compound	system	method	Si-H bond length in the transition state (breaking bond) [Å]	magnitude of the TS imaginary frequency with the slab atoms held fixed [cm-1]	net adsorbate charge at the transition state from Bader analysis [e]	ZPE correction to the forward barrier [eV]
Si3H8* dissociating into SiH3SiHSiH3* and H* on Ru/Si-terminated RuSi (CsCl type) (110) precovered with 3.1 PF3 per square nanometre	0.97 nm² cell	rev-vdW-DF2	2.17	852	0.11	-0.09